Calculated properties

## V_N carrying 2 extra H atoms near the Si₃N₄ interface with the polar faces of Al₀.₂₅Ga₀.₇₅N, within Al₀.₂₅Ga₀.₇₅N at 1.4 Å from interface 1, formed by Si₃N₄ and the metal-polar (0001) surface of Al₀.₂₅Ga₀.₇₅N
r2SCAN meta-GGA results
remark: one site in one model; a metastable level in HSE06; the passivant doesn't stay bonded at the defect; its depth differs with its charge; the same calculation in HSE06 missed its lab check
transition level above valence band of Al0.25Ga0.75N (+3/+2): 1.73 eV
transition level above valence band of Al0.25Ga0.75N (+2/+1): 1.37 eV

## N substituting for O near the SiO₂/Al₀.₂₅Ga₀.₇₅N interfaces on both polar faces, Al₀.₂₅Ga₀.₇₅N(0001) metal face/a-SiO₂ interface 1, 1.1 Å into the SiO₂, mixed site with 1 Al and 1 Si bonds
TASK results
remark: one site in one model; one charge is only metastable; the same calculation in HSE06 missed its lab check
transition level above valence band of Al0.25Ga0.75N (+3/+2): -0.70 eV